{"compound": "Si-terminated C49-TiSi2(021) slab (cell edges a < c < b) with adsorbed SiI3CH3", "method": "detailed balance with unit sticking on r2SCAN+rVV10//rev-vdW-DF2", "remark": "the same calculation in rev-vdW-DF2 missed its lab check on binding energies", "lg(k_des/s⁻¹) at T = 200 °C": 12.3, "lg(k_des/s⁻¹) at T = 300 °C": 13.1, "lg(k_des/s⁻¹) at T = 400 °C": 13.6}
{"compound": "dimerized Si(100)-(2×1), θ(H) = 1 ML, one H on every dimer atom", "system": "reaction Si-H* + Zr(NMe2)4 → Si-Zr(NMe2)3* + HNMe2 (ligand exchange on a hydrogen-ended surface), 1.18 nm² simulation cell", "method": "transition-state theory on r2SCAN+rVV10", "remark": "not checked against measurements", "log10 of the rate constant in s⁻¹ from the adsorbed state at 100 °C": 5.9, "log10 of the rate constant in s⁻¹ from the adsorbed state at 200 °C": 7.2, "log10 of the rate constant in s⁻¹ from the adsorbed state at 300 °C": 8.1, "log10 of the rate constant in s⁻¹ from the adsorbed state at 400 °C": 8.7}
{"compound": "NEt3 adsorbed on bare Co(0001)", "system": "non-dissociative adsorption, θ = 1.19 nm⁻²", "method": "r2SCAN+rVV10", "shortest bond length between an N atom of the adsorbate and an Co atom of the surface [angstrom]": 2.28, "largest Δd(C-N) on adsorption [angstrom]": 0.029, "largest Δd(C-H) on adsorption [angstrom]": -0.011}
{"compound": "MoF2* → MoF* + F* on the Mo/N-terminated β-Mo2N(001) surface", "method": "rev-vdW-DF2", "remark": "this method puts whole depositions too far uphill", "ΔE_rxn (species adsorbed separately) [eV]": 0.26}
{"compound": "interstitial H in amorphous InGaZnO4 (cooled at 3 K/ps)", "system": "mean over sites", "method": "HSE06 (relaxed in HSE06)", "remark": "a learned potential made the glass; not checked against measurements; some of its traps are shallow in r2SCAN, and may ionise in a larger cell", "formation energy difference ΔE_f (OH adjacent to two trapped electrons − hydride, q = -1) [eV]": -0.30}
{"compound": "Cl⁻ production by DEA to gas-phase SiCl(NH3) with Si(NH3) as the neutral fragment", "method": "PBE0-D3(BJ)//ωB97X-D3(BJ)", "remark": "not checked against measurements", "E_th (thermochemical, 0 K) [eV]": 0.77}
{"compound": "amorphous SiO2 with 4.1 OH per nm²", "system": "reaction [C2H3O2]* + Mo(cht)(CO)3 → [C2H3O2]Mo(cht)(CO)2* + CO (Mo(cht)(CO)3 = tricarbonyl(cycloheptatriene)molybdenum) at a full inhibitor layer of acetic acid (bound by AcOH + OH* → C2H3O2* + H2O; 3.4 per nm²), less one molecule per cell,, 1.45 nm² cell, gas at 10 Pa", "method": "transition-state theory on optB88-vdW//r2SCAN+rVV10", "remark": "not checked against measurements; an unconfirmed saddle; one patch of a glass that a learned potential made; the slab has a lower form; with estimated vibrations", "log10 of the net rate per site in s⁻¹ at 150 °C, ignoring competing reactions": -9.7, "log10 of the net rate per site in s⁻¹ at 250 °C, ignoring competing reactions": -8.0, "log10 of the net rate per site in s⁻¹ at 350 °C, ignoring competing reactions": -6.9}
{"compound": "gas-phase dissociative electron attachment e⁻ + ZrCl4(PMe3) → ZrCl4⁻ + PMe3", "method": "r2SCAN-D4//ωB97X-D3(BJ)", "remark": "not checked against measurements", "E_th (thermochemical, 0 K) [eV]": -0.51}
{"compound": "bare Ru(0001) facet", "system": "reaction Et* → CH2=CH2* + H* (ligand's decomposition on a metal; following C2H6 → Et* + H), 1.01 nm² simulation cell", "method": "r2SCAN+rVV10", "transition-state interatomic distance of the C–H bond broken in the reaction [angstrom]": 1.49, "ν_i(TS), lower bound [cm^-1]": 900}
{"compound": "the gas-phase reaction Ir(dmamp)3 → Ir(dmamp)2 + dmamp", "system": "dmamp: 1-dimethylamino-2-methyl-2-propoxo", "method": "a collision-limit estimate on ωB97M-V//PBE0-D3(BJ)", "remark": "not checked against measurements; the functionals disagree widely", "upper-limit estimate of log10(k_∞ / s⁻¹) at T = 200 °C": -1.0, "upper-limit estimate of log10(k_∞ / s⁻¹) at T = 300 °C": 3.2, "upper-limit estimate of log10(k_∞ / s⁻¹) at T = 400 °C": 6.1}
{"compound": "gaseous bis(tert-butyl)tellurium (Te(tBu)2)", "system": "C atom (bonded to 3 H and C; one of 6 alike), isolated molecule", "method": "RPBE ΔSCF on r2SCAN+rVV10 geometries", "remark": "its lab check passed, but lacked some of these elements", "vacuum-referenced C 1s core-level binding energy calibrated against one experimental peak [eV]": 290.26, "C 1s core-level shift with respect to C bound to 4 H atoms in gaseous CH4 [eV]": -0.58}
{"compound": "clean (111) facet of Cu", "system": "trichloro(cyclopentadienyl)hafnium adsorbed on a full inhibitor layer of aniline (bound by aniline → C6H6N* + ½ H2; 5.4 per nm²), less one molecule per cell,, 1.48 nm² periodic slab model", "method": "transition-state theory on rev-vdW-DF2//r2SCAN+rVV10", "remark": "not checked against measurements; with estimated vibrations", "lg(k_des/s⁻¹), molecular desorption, T = 150 °C": 12.9}
{"compound": "WC", "space_group": "P-6m2, No. 187", "system": "isolated [10-10] wire in vacuum, 0.65 nm in diameter,, 16-atom W8C8 repeat unit", "method": "r2SCAN", "remark": "magnetic here, unlike the bulk, perhaps spuriously", "average relaxation-induced bond strain with respect to the ideal as-cut geometry [%]": -3.8, "maximum internuclear distance across the wire [angstrom]": 5.6}
{"compound": "a free-standing (0001) film of 8 cation layers cut from α (corundum, R-3c) Al2O3", "system": "indexed on a 4.8 × 4.8 × 13.0 Å cell, with 3 H2O taken up on each face per 20 Å² cell", "method": "r2SCAN+rVV10", "remark": "the same calculation in HSE06 missed its lab check; sensitive to the arrangement of H; the k-mesh can miss a band edge", "mean bulk-based ionization potential (IP) of the top and bottom surfaces [eV]": 5.71}
{"compound": "amorphous In-Ga-Zn-O (In:Ga:Zn = 4:2:3)", "system": "Zn atom (bonded to 4 O at 1.91 to 2.04 Å), non-defective cell, melt-quench realization 5", "method": "r2SCAN", "remark": "such values missed their lab check; a learned potential made the glass", "⁶⁷Zn C_Q [MHz]": -18.5, "asymmetry parameter η of the electric field gradient tensor": 0.21}
{"compound": "reaction AlCpCl2* → AlCpCl* + Cl* on Al/Ir-terminated IrAl(110)", "method": "rev-vdW-DF2", "remark": "this method puts whole depositions too far uphill", "ΔE_rxn (species adsorbed separately) [eV]": 0.02}
{"compound": "MoO* → Mo* + O* on Mo(110)", "method": "optB88-vdW//rev-vdW-DF2", "remark": "this method puts whole depositions too far uphill", "ΔE_rxn (species adsorbed separately) [eV]": -0.48}
{"compound": "clean TiN(100) surface", "system": "reaction HfCl4 → HfCl3* + Cl* at a full inhibitor layer of pyridine (bound by pyridine → C5H4N* + ½ H2; 4.5 per nm²), less one molecule per cell,, in-plane cell area 1.78 nm², pressure of the gas 10 Pa", "method": "transition-state theory on optB88-vdW//r2SCAN+rVV10", "remark": "not checked against measurements; an unconfirmed saddle; other bonds change too; the product can fall back, so it assumes a further step that takes 1 s; with estimated vibrations", "log10 of the net rate per site in s⁻¹ at 150 °C, ignoring competing reactions": -5.2, "log10 of the net rate per site in s⁻¹ at 250 °C, ignoring competing reactions": -6.7, "log10 of the net rate per site in s⁻¹ at 350 °C, ignoring competing reactions": -7.7}
{"compound": "bare monoclinic ZrO2(-111)", "system": "C atom (bonded to H, 2 C and Hf; one of 5 alike) of intact adsorbed HfCp(NMe2)3, coverage 0.75 per nm²", "method": "r2SCAN+rVV10", "length of the C–H bond [angstrom]": 1.08, "length of the shortest carbon–carbon bond [angstrom]": 1.40, "d_max(C–C) [angstrom]": 1.42, "length of the C–Hf bond [angstrom]": 2.57, "height relative to the topmost heavy atom of the surface before adsorption [angstrom]": 3.1}
{"compound": "bulk CuCl2 crystal", "space_group": "C2/m", "system": "etch reaction CuCl2(s) + NH3(g) → CuCl2(NH3)(g)", "method": "HSE06-D3(BJ)//r2SCAN+rVV10", "remark": "only r2SCAN+rVV10 has a lab check's verdict", "net reaction energy per atom removed [eV]": 0.73}
{"compound": "SiHCl adsorbed on Si-terminated CoSi2(111)", "method": "optB88-vdW//rev-vdW-DF2", "remark": "the same calculation in rev-vdW-DF2 missed its lab check; some starts fell apart, so it may be short-lived", "E_form (ref. SiH4(g), HCl(g), H2(g)) [eV]": -1.63}
{"compound": "vacuum-separated Hf0.5Zr0.5O2 (100) slab containing 7 cation layers and constructed from the monoclinic structure (space group P21/c)", "system": "alternately stacked hafnium and zirconium planes, uncoated", "method": "r2SCAN+rVV10", "remark": "not checked against measurements", "mean bond length in cation plane 7 from the higher-E_vac surface [angstrom]": 2.050}
{"compound": "gas-phase formation of TiHI3 and SiH3SiH2I from TiI4 and Si2H6 via ligand exchange", "method": "transition-state theory with Eckart tunneling on PBE0-D3(BJ)//ωB97X-D3(BJ)", "remark": "not checked against measurements", "log10(k_∞/cm³ molecule⁻¹ s⁻¹) at 100 °C": -26.7, "log10(k_∞/cm³ molecule⁻¹ s⁻¹) at 200 °C": -24.1, "log10(k_∞/cm³ molecule⁻¹ s⁻¹) at 300 °C": -22.4, "log10(k_∞/cm³ molecule⁻¹ s⁻¹) at 400 °C": -21.1}
{"compound": "monoclinic HfO2", "space_group": "P21/c", "system": "Tc on Hf's site, net spin 1 μB at charge -2 and 0 μB at charge -3", "method": "r2SCAN", "remark": "one charge is never the lowest (negative U); a lower electronic state was found; such energies were too low in their lab check", "vertical photoionisation energy for electron release from charge state -3 [eV]": 1.48}
{"compound": "interstitial H in amorphous In-Ga-Zn-O with an In:Ga:Zn atomic ratio of 1:3:2", "system": "independent structural model 3 with 168 atoms", "method": "DD-PBE0", "remark": "a learned potential made the glass; the activation energy is too high, to judge by measurements", "E_m (long-range, from the deepest site), q = +1 [eV]": 1.86}
{"compound": "free-standing α-Ga2O3(0001) slab (corundum, R-3c) with 6 cation layers", "system": "hkl in the 5.0 × 5.0 × 13.4 Å cell setting, 2 H2O/22 Å² adsorbed on each face", "method": "r2SCAN+rVV10", "remark": "not checked against measurements; some molecules are loosely bound and turn easily; sensitive to the arrangement of H; the k-mesh can miss a band edge", "electron affinity from the bulk CBM, averaged over both surfaces [eV]": 3.90}
{"compound": "hafnon (HfSiO4)", "system": "point defect Al_Si, lowest formation energy configuration for each q", "method": "r2SCAN", "remark": "not checked against measurements", "lowest of the three principal elastic dipole components, charge -1, Fermi level pinned to the VBM (positive = lattice dilation) [eV]": 5.9, "intermediate principal double-force moment of the defect (elastic dipole, positive = expansive), charge -1, Fermi level at the top of the valence band [eV]": 5.9, "P_1 in the -1 charge state for E_F = E_v (elastic dipole principal values ordered P_1 ≥ P_2 ≥ P_3, positive for dilatation of the crystal) [eV]": 12.9}
{"compound": "layered hexagonal AlN alloyed with Zn and Si (16.7% and 16.7% of the cation sublattice, respectively), flat layers imposed", "system": "cell and ions relaxed to zero stress, single Al32Zn8Si8N48 SQS cell", "method": "HSE06 on r2SCAN+rVV10 geometries", "remark": "not checked against measurements", "ΔE_v relative to wurtzite (anion alignment) [eV]": 0.67, "CBO with respect to the wurtzite phase (anion-aligned, positive if higher than in wurtzite) [eV]": 0.22}
{"compound": "Cu2O(100) with 5.6 bridging OH/nm² (model of native copper oxide)", "system": "reaction O-H* + AlMe3 → O-AlMe2* + CH4 (AlMe3 = trimethylaluminium), 1.43 nm² periodic slab model", "method": "r2SCAN+rVV10", "QTAIM charge of the reacting O atom at the transition state [e]": -1.34, "QTAIM charge of the reacting H atom at the transition state [e]": 0.47, "QTAIM charge of the reacting Al atom at the transition state [e]": 2.43, "QTAIM charge of the reacting C atom at the transition state [e]": -0.65}
{"compound": "Ti2N", "space_group": "P42/mnm, No. 136", "system": "carbon trapped by the titanium vacancy, C adjacent to 6 Ti and 1 N", "method": "r2SCAN", "remark": "not checked against measurements; the lowest interstitial has a host atom off its site, which may take a high barrier to reach; in the undisturbed crystal it would dissolve less, bind to vacancies much more strongly and perhaps move faster", "vacancy trapping energy of interstitial carbon neglecting zero-point energy (positive when trapping is favorable) [eV]": 0.15, "ZPE-corrected binding energy of interstitial carbon to the vacancy (positive for attraction) [eV]": 0.15}
{"compound": "perovskite SrTiO3 with 1 Ce for Ti in 4 formula units", "system": "stress-free, space group P1, pseudocubic axes a ≤ b ≤ c", "method": "PBEsol", "remark": "the same calculation in PBEsol on the r2SCAN+rVV10 structure missed its lab check", "ion-clamped dielectric constant in the a direction": 5.59, "high-frequency dielectric constant along b": 5.57, "ε_∞ (E ∥ c)": 5.28}
{"compound": "4H-SiC", "system": "O_i–C_Si center, lowest formation energy configuration for each q", "method": "DD-r2SCAN", "remark": "not checked against measurements", "defect relaxation volume for q = 0 [Å^3]": -0.7, "dE_f/dε for biaxial strain in the (001) plane, tension positive, q = 0 [meV/%]": 219, "strain derivative of the defect formation energy for uniaxial stress along [100] (tensile strain positive), charge state 0, minimum over defect orientations [meV/%]": 62, "highest slope of formation energy vs. tensile strain among defect orientations, uniaxial stress along [100], charge 0 [meV/%]": 123}